Calculated properties

orthorhombic Bi$_2$S$_3$ was studied in an optimally tuned hybrid (PBE-based), where its optimally tuned α$_{SR}$ equals 19.3 % and its Wannier function spread (tuning orbital) equals 3.13 Å².
Within an optimally tuned hybrid (PBE-based), the lanthanum titanium oxide La$_4$Ti$_3$O$_{12}$ (No. 148) is found to have an optimally tuned α$_{SR}$ of 21.4 % and a Wannier function spread (tuning orbital) of 1.36 Å².
the cadmium indium sulfide Cd$_3$In$_2$S$_6$ (No. 156) was studied in an optimally tuned hybrid (PBE-based), where its optimally tuned α$_{SR}$ equals 27.8 % and its Wannier function spread (tuning orbital) equals 2.01 Å².
the barium silver sulfide Ba$_3$Ag$_2$S$_4$ (No. 12) was studied in an optimally tuned hybrid (PBE-based), where its optimally tuned α$_{SR}$ equals 32.1 % and its Wannier function spread (tuning orbital) equals 2.57 Å².
Cd3Te2S (P3m1) was studied in an optimally tuned hybrid (PBE-based), where its optimally tuned α$_{SR}$ equals 35.2 % and its Wannier function spread (tuning orbital) equals 3.51 Å².
Within an optimally tuned hybrid (PBE-based), HfSi$_2$O$_6$ (No. 15) is found to have an optimally tuned α$_{SR}$ of 34.3 % and a Wannier function spread (tuning orbital) of 0.94 Å².
Ga$_2$SiTe (No. 122) was studied in an optimally tuned hybrid (PBE-based), where its optimally tuned α$_{SR}$ equals 23.2 % and its Wannier function spread (tuning orbital) equals 2.76 Å².
ordered MgSe$_{0.5}$S$_{0.5}$ (No. 115) was studied in an optimally tuned hybrid (PBE-based), where its optimally tuned α$_{SR}$ equals 43.4 % and its Wannier function spread (tuning orbital) equals 2.14 Å².
the silver cadmium gallium telluride AgCdGaTe$_3$ (No. 20) was studied in an optimally tuned hybrid (PBE-based), where its optimally tuned α$_{SR}$ equals 30.4 % and its Wannier function spread (tuning orbital) equals 3.16 Å².
Y$_{12}$Si$_5$S$_{28}$ (No. 1) was studied in an optimally tuned hybrid (PBE-based), where its optimally tuned α$_{SR}$ equals 28.5 % and its Wannier function spread (tuning orbital) equals 2.40 Å².
Within an optimally tuned hybrid (PBE-based), LuSnSbO$_6$ (No. 149) is found to have an optimally tuned α$_{SR}$ of 26.3 % and a Wannier function spread (tuning orbital) of 0.91 Å².
Within an optimally tuned hybrid (PBE-based), the titanium tin oxide TiSn$_2$O$_6$ (No. 136) is found to have an optimally tuned α$_{SR}$ of 23.8 % and a Wannier function spread (tuning orbital) of 0.94 Å².
Within an optimally tuned hybrid (PBE-based), orthorhombic BaZn$_2$As$_2$ is found to have an optimally tuned α$_{SR}$ of 24.7 % and a Wannier function spread (tuning orbital) of 4.05 Å².
double perovskite Cs$_2$BiCuCl$_6$ (No. 225) was studied in an optimally tuned hybrid (PBE-based), where its optimally tuned α$_{SR}$ equals 32.4 % and its Wannier function spread (tuning orbital) equals 4.28 Å².
zinc-blende GaAs was studied in an optimally tuned hybrid (PBE-based), where its optimally tuned α$_{SR}$ equals 25.4 % and its Wannier function spread (tuning orbital) equals 3.66 Å².
Within an optimally tuned hybrid (PBE-based), KBiO2 (C2/c) is found to have an optimally tuned α$_{SR}$ of 21.2 % and a Wannier function spread (tuning orbital) of 1.14 Å².
Within an optimally tuned hybrid (PBE-based), K2AuAsS4 (P21/m) is found to have an optimally tuned α$_{SR}$ of 36.1 % and a Wannier function spread (tuning orbital) of 1.99 Å².
cubic Ag$_2$MoO$_4$ was studied in an optimally tuned hybrid (PBE-based), where its optimally tuned α$_{SR}$ equals 40.2 % and its Wannier function spread (tuning orbital) equals 0.76 Å².
Within an optimally tuned hybrid (PBE-based), ordered Ga$_{0.5}$Al$_{1.5}$O$_3$ (No. 2) is found to have an optimally tuned α$_{SR}$ of 32.3 % and a Wannier function spread (tuning orbital) of 0.90 Å².
Rb2SiTe5 (I4/mcm) was studied in an optimally tuned hybrid (PBE-based), where its optimally tuned α$_{SR}$ equals 35.5 % and its Wannier function spread (tuning orbital) equals 2.83 Å².
Within an optimally tuned hybrid (PBE-based), Ga2GeTe (I-42d) is found to have an optimally tuned α$_{SR}$ of 23.7 % and a Wannier function spread (tuning orbital) of 4.47 Å².
ordered Ge$_{0.1875}$Si$_{0.8125}$ (No. 1) was studied in an optimally tuned hybrid (PBE-based), where its optimally tuned α$_{SR}$ equals 21.7 % and its Wannier function spread (tuning orbital) equals 1.92 Å².
Ba3Sr4O7 (Immm) was studied in an optimally tuned hybrid (PBE-based), where its optimally tuned α$_{SR}$ equals 25.2 % and its Wannier function spread (tuning orbital) equals 1.58 Å².
Within an optimally tuned hybrid (PBE-based), ordered Ga$_{0.75}$Al$_{0.25}$N (No. 6) is found to have an optimally tuned α$_{SR}$ of 26.4 % and a Wannier function spread (tuning orbital) of 1.34 Å².